DFT results

According to PW6B95-D3(BJ)//ωB97X-D3(BJ), the protonolysis reaction WCl₂F₄(g) + HCl(g) → WCl₃F₃(g) + HF(g) (remark: the same calculation in ωB97M-V missed its lab check on activation energies) has an activation enthalpy at 298 K relative to the separated reactants on the singlet surface of 96.2 kJ/mol.

At the ωB97M-V//ωB97X-D3(BJ) level, the gas-phase oxidative addition of H₂S to RhCl(CO)₂ to form RhH(SH)Cl(CO)₂ (remark: this method missed its lab check on activation energies) shows an activation enthalpy at 298 K relative to the separated reactants on the singlet surface of -28.7 kJ/mol.

At the ωB97M-V//ωB97X-D3(BJ) level, the protonolysis reaction MoOCl₄(g) + CH₃CH₂OH(g) → MoO(CH₃CH₂O)Cl₃(g) + HCl(g) (remark: this method missed its lab check on activation energies) shows an activation enthalpy at 298 K relative to the separated reactants on the singlet surface of -3.2 kJ/mol.

According to ωB97M-V//ωB97X-D3(BJ), the gas-phase oxidative addition Ru(cod)(CO)2 + CH3OH → RuH(CH3O)(cod)(CO)2 (cod: 1,5-cyclooctadiene) (remark: this method missed its lab check on activation energies) has an activation enthalpy at 298 K relative to the separated reactants on the singlet surface of 56.9 kJ/mol.

At the ωB97M-V//ωB97X-D3(BJ) level, the gas-phase ligand exchange Al(CH3CH(CH3)O)(CH3)2 + GeH4 → AlH(CH3)2 + GeH3OCH(CH3)2 (remark: not checked against measurements; the saddle lies below the separated products) shows an activation enthalpy at 298 K relative to the separated reactants on the singlet surface of 44.3 kJ/mol.

At the r²SCAN-D4//ωB97X-D3(BJ) level, the protonolysis reaction SiH₃N(CH₃)₂(g) + CH₃CH₂OH(g) → SiH₃OCH₂CH₃(g) + HN(CH₃)₂(g) (remark: the same calculation in ωB97M-V missed its lab check on activation energies) shows an activation enthalpy at 298 K relative to the separated reactants on the singlet surface of 39.1 kJ/mol.

At the PW6B95-D3(BJ)//ωB97X-D3(BJ) level, the gas-phase reaction of Al(CH₃CH(CH₃)O)(CH₃)(NH₂) with NH₃ to form Al(CH₃CH(CH₃)O)(NH₂)₂ and CH₄ (remark: the same calculation in ωB97M-V missed its lab check on activation energies) shows an activation enthalpy at 298 K relative to the separated reactants on the singlet surface of 37.5 kJ/mol.

At the PW6B95-D3(BJ)//ωB97X-D3(BJ) level, the reaction of SiBr₄ with SiH₂Cl₂ to form SiHCl₂SiBr₃ and HBr in the gas phase (remark: not checked against measurements) shows an activation enthalpy at 298 K relative to the separated reactants on the singlet surface of 244.2 kJ/mol.

At the PBE0-D3(BJ)//ωB97X-D3(BJ) level, gas-phase ligand exchange between Al(CH₃)₂Cl and BCl₃ to form Al(CH₃)Cl₂ and BCl₂CH₃ (remark: not checked against measurements) shows an activation enthalpy at 298 K relative to the separated reactants on the singlet surface of 3.6 kJ/mol.

At the PW6B95-D3(BJ)//ωB97X-D3(BJ) level, the gas-phase protolysis MnCp2 + CH3OH → Mn(CH3O)Cp + CpH (remark: the same calculation in ωB97M-V missed its lab check on activation energies; the saddle lies below the separated products; a ground state's spin is unsure) shows an activation enthalpy at 298 K (from separated reactants, sextet path) of 33.7 kJ/mol.

At the ωB97M-V//ωB97X-D3(BJ) level, the gas-phase protolysis WBr5 + CH3OH → W(CH3O)Br4 + HBr (remark: this method missed its lab check on activation energies; strong spin-orbit coupling is left out) shows a ΔH‡ (298 K, doublet path, vs. separated reactants) of -7.3 kJ/mol.

According to PW6B95-D3(BJ)//ωB97X-D3(BJ), the gas-phase abstraction ScCp2Cl + H → ScCp2 + HCl (remark: the same calculation in ωB97M-V missed its lab check on activation energies; the saddle lies below the separated products) has a ΔH‡ (298 K, doublet path, vs. separated reactants) of 27.3 kJ/mol.

At the r²SCAN-D4//ωB97X-D3(BJ) level, the gas-phase protolysis RuF5 + HBr → RuBrF4 + HF (remark: the same calculation in ωB97M-V missed its lab check on activation energies) shows an activation enthalpy ΔH‡ at 298 K (quartet pathway, relative to isolated reactants) of -72.8 kJ/mol.

According to PBE0-D3(BJ)//ωB97X-D3(BJ), the gas-phase abstraction Ru(CH2CHCH2)2(cod) + CH3 → Ru(cyclo[CH2CH2CHCHCH2CHCHCH])(CH2CHCH2)2 + CH4 (cod: 1,5-cyclooctadiene) (remark: the same calculation in ωB97M-V missed its lab check on activation energies) has a ΔH‡ (298 K, doublet path, vs. separated reactants) of 18.6 kJ/mol.

At the PBE0-D3(BJ)//ωB97X-D3(BJ) level, the protonolysis reaction WO₂Cl₂(g) + H₂O₂(g) → WO₂(OOH)Cl(g) + HCl(g) (remark: the same calculation in ωB97M-V missed its lab check on activation energies) shows an activation enthalpy at 298 K relative to the separated reactants on the singlet surface of 35.3 kJ/mol.

At the PW6B95-D3(BJ)//ωB97X-D3(BJ) level, the gas-phase protolysis SiBr4 + (CH3)2NNH2 → SiBr3NHN(CH3)2 + HBr (remark: the same calculation in ωB97M-V missed its lab check on activation energies; part of the path wasn't followed, so the barrier may be higher) shows an activation enthalpy at 298 K relative to the separated reactants on the singlet surface of 50.6 kJ/mol.

At the r²SCAN-D4//ωB97X-D3(BJ) level, the gas-phase protolysis AlHCl2 + H2 → AlH2Cl + HCl (remark: the same calculation in ωB97M-V missed its lab check on activation energies; the saddle lies below the separated products) shows an activation enthalpy at 298 K relative to the separated reactants on the singlet surface of 125.9 kJ/mol.

According to PW6B95-D3(BJ)//ωB97X-D3(BJ), the gas-phase oxygen transfer Rh(C2H4)2(acac) + N2O → RhO(C2H4)2(acac) + N2 (acac: acetylacetonate) (remark: the same calculation in ωB97M-V missed its lab check on activation energies; a far lower saddle may exist) has a Δ‡H at 298 K (triplet PES, referenced to separated reactants) of 187.2 kJ/mol.

At the r²SCAN-D4//ωB97X-D3(BJ) level, the gas-phase protolysis Pt(CH3)(NH2)(cod) + NH3 → Pt(NH2)2(cod) + CH4 (cod: 1,5-cyclooctadiene) (remark: the same calculation in ωB97M-V missed its lab check on activation energies) shows an activation enthalpy at 298 K relative to the separated reactants on the singlet surface of 168.8 kJ/mol.

At the r²SCAN-D4//ωB97X-D3(BJ) level, the gas-phase ligand exchange SiH3Br + AlH3 → SiH4 + AlH2Br (remark: not checked against measurements) shows an activation enthalpy at 298 K relative to the separated reactants on the singlet surface of -12.8 kJ/mol.

At the PBE0-D3(BJ)//ωB97X-D3(BJ) level, the gas-phase abstraction reaction of O atoms with Zn(C₂H₅)₂ to give Zn(CH₃CH)(C₂H₅) and OH (remark: the same calculation in ωB97M-V missed its lab check on activation energies; the saddle lies below the separated products) shows a Δ‡H at 298 K (triplet PES, referenced to separated reactants) of -109.5 kJ/mol.

At the r²SCAN-D4//ωB97X-D3(BJ) level, the gas-phase oxidative addition of CH₄ to Rh(CH₂CHCH₂)(CO)₂ to form RhH(CH₂CHCH₂)(CH₃)(CO)₂ (remark: the same calculation in ωB97M-V missed its lab check on activation energies) shows an activation enthalpy at 298 K relative to the separated reactants on the singlet surface of 148.4 kJ/mol.

According to ωB97M-V//ωB97X-D3(BJ), the reaction of VOCl₃ with SiH₂Cl₂ to form VO(SiHCl₂)Cl₂ and HCl in the gas phase (remark: not checked against measurements) has an activation enthalpy at 298 K relative to the separated reactants on the singlet surface of 155.6 kJ/mol.

According to ωB97M-V//ωB97X-D3(BJ), the protonolysis reaction SnH₂Cl₂(g) + H₂(g) → SnH₃Cl(g) + HCl(g) (remark: this method missed its lab check on activation energies) has an activation enthalpy at 298 K relative to the separated reactants on the singlet surface of 175.6 kJ/mol.

At the PBE0-D3(BJ)//ωB97X-D3(BJ) level, the gas-phase abstraction Ru(cod)(CO)3 + CH3 → Ru(cyclo[CH2CH2CHCHCH2CHCHCH])(CO)3 + CH4 (cod: 1,5-cyclooctadiene) (remark: the same calculation in ωB97M-V missed its lab check on activation energies) shows a ΔH‡ (298 K, doublet path, vs. separated reactants) of 15.6 kJ/mol.

According to PW6B95-D3(BJ)//ωB97X-D3(BJ), the gas-phase protolysis Pt(CH2CHCH2)2 + CH3C(O)OH → Pt(CH2CHCH2)(CH3C(O)O) + CH3CHCH2 (remark: the same calculation in ωB97M-V missed its lab check on activation energies; part of the path wasn't followed, so the barrier may be higher) has an activation enthalpy at 298 K relative to the separated reactants on the singlet surface of 56.6 kJ/mol.

According to PBE0-D3(BJ)//ωB97X-D3(BJ), the Zn(CH₃CH)(C₂H₅) + NH₃ abstraction channel of the gas-phase Zn(C₂H₅)₂ + NH₂ reaction (remark: the same calculation in ωB97M-V missed its lab check on activation energies) has a ΔH‡ (298 K, doublet path, vs. separated reactants) of 3.4 kJ/mol.

At the PW6B95-D3(BJ)//ωB97X-D3(BJ) level, the gas-phase oxidative addition Rh(hfac)(CO) + N2H4 → Rh(hfac)(NH2)2(CO) (hfac: hexafluoroacetylacetonate) (remark: the same calculation in ωB97M-V missed its lab check on activation energies; spin-contaminated) shows an activation enthalpy at 298 K relative to the separated reactants on the singlet surface of 24.3 kJ/mol.

According to PW6B95-D3(BJ)//ωB97X-D3(BJ), the protonolysis reaction GeCl₂(OCH₃)₂(g) + CH₃OH(g) → GeCl(OCH₃)₃(g) + HCl(g) (remark: the same calculation in ωB97M-V missed its lab check on activation energies) has an activation enthalpy at 298 K relative to the separated reactants on the singlet surface of 55.1 kJ/mol.

According to PW6B95-D3(BJ)//ωB97X-D3(BJ) (ωB97X-V for some structures), the gas-phase silylation NiCl2 + SiHCl3 → Ni(SiCl3)Cl + HCl (remark: not checked against measurements; the saddle lies below the separated products) has an activation enthalpy at 298 K relative to the separated reactants on the singlet surface of 84.7 kJ/mol.

At the PBE0-D3(BJ)//ωB97X-D3(BJ) level, gas-phase ligand exchange between GeCl(CH₃)₃ and Al(CH₃)₃ to form Ge(CH₃)₄ and Al(CH₃)₂Cl (remark: not checked against measurements) shows an activation enthalpy at 298 K relative to the separated reactants on the singlet surface of 57.5 kJ/mol.

According to ωB97M-V//ωB97X-D3(BJ), the protonolysis reaction ZrF₄(g) + HBr(g) → ZrBrF₃(g) + HF(g) (remark: this method missed its lab check on activation energies; the saddle lies below the separated products) has an activation enthalpy at 298 K relative to the separated reactants on the singlet surface of 16.6 kJ/mol.